[B2GP-PLYP-D3(BJ)//ωB97X-D3(BJ)] the gas-phase dissociation NbF4(NHMe) → NbF4 + NHMe (remark: not checked against measurements): bond dissociation energy at 0 K = 3.42 eV
[r²SCAN] platinum dialuminide [Fm-3m, No. 225], nitrogen at an interstitial site, most stable site, N next to 4 Al and 1 Pt: QTAIM atomic charge q(N) = -2.15 e, volume of the N atom's Bader basin = 14.8 Å³